Compound; Symmetry; System; Method; Remark; Result
β-N₄Si₃; P6₃/m, no. 176; Ti–vacancy complex (Ti_Si–V_N), charge -3, spin 1, on the N site with 3 Si at a mean 1.74 Å, about Cs symmetry, nucleus: Si with 4 N at 1.67 to 1.77 Å, 2.95 Å from the atom with the most spin, mean of 2 alike; DD-PBE0 on HSE06 geometries; "the ground state is unsure; the isotropic part lacks core polarization"; "²⁹Si isotropic hf coupling (A_xx + A_yy + A_zz)/3 -9.03 MHz; A_dip(²⁹Si) (A∥ = A_iso + 2A_dip) 0.54 MHz"
the aqueous cleavage of the Ge-Si bond of GeH2(SiH3)-SiH3 (a cluster model of SiGe) by HCl; -; 3 further explicit waters, etchant at 1 mol/L, its parts already together, direct path with no adduct; LC-ωPBE-D3(BJ)/SMD//B3LYP-D4; "this method missed its lab check; ωB97M-V's barriers for Ge and SiGe are far above those from measured etch rates"; "Gibbs energy of activation at 25 °C taken as the largest increase from the reactants or any preceding minimum 159.1 kJ/mol; log10 of the Eyring rate constant per bond (s⁻¹) at 25 °C and 1 M preassociated etchant -15.1"
bare Ru(0001); -; "HfCl4 adsorbed on a full inhibitor layer of methanethiol (bound by MeSH → CH3S* + ½ H2; 6.3 per nm²), 1.57 nm² cell, gas at 10 Pa"; transition-state theory on r²SCAN+rVV10; "not checked against measurements; the inhibitors move aside, over an unknown barrier; with estimated vibrations"; log₁₀ of the equilibrium fractional surface coverage of the undissociated molecule at 250 °C, reactions excluded -2.2
m-HfO₂; -; H–N complex (Hᵢ–Nᵢ), total magnetic moment 1 μB for q = +1 and 0 μB for q = 0, metastable configuration at q = +1; HSE06 hybrid DFT; "one charge is never the lowest (negative U); such energies were too low in their lab check"; "vertical emission energy for radiative electron capture at charge state +1 2.53 eV; vertical optical ionization energy, electron to the conduction band, initial charge state 0 5.70 eV"
rutile TiO2 with 2 La for Ti and 1 O vacancy in 8 formula units; -; lowest arrangement found, (110) film at -2% biaxial strain, space group P1, the ideal rutile cell's axes a ≤ b; DFT-LDA; "the same calculation in PBEsol on the r2SCAN+rVV10 structure missed its lab check; the rutile cell is probably only metastable; the rutile cell is partly reconstructed; for one orientation of the dopants"; "optical dielectric constant along the a axis 5.05; clamped-ion permittivity along the b axis 5.11; ε_∞ (E ∥ c) 5.50"
Co substituting for Al at the Σ5 (310)[001] symmetric tilt grain boundary in CsCl-type RuAl; -; 1.18 solute atoms per nm²; LDA + Landauer transport; "the same calculation in r2SCAN missed its lab check on pure metals' clean boundaries; the functionals differ widely on the added resistance; what a magnetic solute adds depends strongly on the functional; may not be converged"; "RA_doped − RA_clean -0.010 fΩ m²; specific resistance 2.21 fΩ m²; electron reflection coefficient R (mean) 74.4 %; areal Landauer conductance 0.3367 ×10¹⁵ S/m²"
gas-phase reaction Ru(dmbd)(CO)2 + Si(OH)(NH2)3 → RuH(OSi(NH2)3)(dmbd)(CO)2; -; "second reactant: a molecular model of a silanol on nitride; surface modeled: silicon nitride; dmbd: 2,3-dimethylbutadiene"; PBE0-D3(BJ)//ωB97X-D3(BJ); "not checked against measurements; part of the path wasn't followed, so the barrier may be higher"; ΔH‡ (298 K, singlet path, vs. separated reactants) 82.7 kJ/mol
dissociation of MoO(NH)(OH)Cl₂* into MoO(NH)Cl₂* and OH* on Mo/N-terminated β-Mo₂N(001); -; -; r²SCAN+rVV10//rev-vdW-DF2; this method puts whole depositions too far uphill; reaction energy for separately adsorbed reactants and products -0.28 eV
bilayer of MoSSe (S-Mo-Se from the bottom) on MoSe2 sliding from AbA BcB to AbA CaC stacking; -; stacking listed bottom to top, anions in uppercase, layers strained to a common in-plane lattice constant; DFT-LDA; not checked against measurements; "lattice constant 3.211 Å; change in the potential step ΔV = V(vacuum above) − V(vacuum below) 174.2 mV; switchable out-of-plane polarization P_2D (half the absolute change in dipole per area) 0.771 pC/m; sliding barrier (out of AbA BcB stacking) 26.31 meV per unit cell; sliding barrier per area (out of AbA BcB stacking) 2.945 meV/Å²; sliding energy barrier from AbA CaC stacking 16.24 meV per unit cell"
anatase TiO2; I41/amd; interstitial F, in the growth that favours it most, with chemical potentials relative to the elements of -2.7 eV for F; r²SCAN with HSE06 band edges; "a lower state may be missing; not checked against measurements"; "formation energy in the +3 charge state with the Fermi level at the valence band maximum -0.83 eV; formation energy in the 0 charge state with the Fermi level at the valence band maximum 3.05 eV; formation energy in the -1 charge state with the Fermi level at the valence band maximum 4.51 eV"
layered hexagonal (held flat) Al0.67Sc0.33N with La on 12.5% of the cation sites; -; stress-free, one quasi-random Al26Sc16La6N48 cell; DFT (PBEsol); not checked against measurements; energy difference from the wurtzite phase, E − E_wurtzite 94.6 meV per formula unit
non-crystalline In–Ga–Zn oxide with [In]:[Ga]:[Zn] = 3:1:2; -; "O atom (bonded to 2 In and 1 Zn; to 3 In and 1 Zn without the defect; 2.73 Å from the defect) at an O vacancy holding one H (charge -1; as H on metal; the missing O was bonded to 3 In; nearest metals In at 1.5 Å, In at 2.2 Å, Ga at 2.5 Å, In at 2.7 Å and In at 3.5 Å)"; LAK on r²SCAN geometries; "such values missed their lab check; a learned potential made the glass; it may ionize in a larger cell; metals trap two of the electrons, and in HSE06 such forms are almost never as stable as charge +1; includes a lasting rearrangement of the glass"; ¹⁷O quadrupolar coupling constant C_Q 1.37 MHz